compound & symmetry & case & method & lattice thermal conductivity [W/(m K)] & isotopically pure lattice thermal conductivity [W/(m K)] & lattice thermal conductivity in 100 nm grains [W/(m K)] & lattice thermal diffusivity [mm²/s] & isochoric heat capacity [MJ/(m³ K)] & heat capacity weighted anharmonic linewidth percent of frequency \\
\hline
dicalcium plumbide (Ca$_{2}$Pb) & Pnma & at T = 300 K & r2SCAN meta-GGA & 1.3 & 1.3 & 0.93 & 1.0 & 1.23 & 2.7 \\
sodium tungstate (Na$_{2}$WO$_{4}$) & Fd$\bar{3}$m & at T = 600 K & r2SCAN meta-GGA & 1.4 & 1.4 & 1.2 & 0.48 & 2.85 & 6.8 \\
Sr$_{2}$MgSb$_{2}$ & Cmc2$_{1}$ & at T = 300 K & r²SCAN+rVV10 & 2.1 & 2.1 & 1.5 & 1.7 & 1.18 & 1.5 \\
In$_{4}$AsP$_{3}$ & Amm2 & at T = 300 K & r²SCAN+rVV10 & 34 & 34 & 8.7 & 23 & 1.45 & 0.59 \\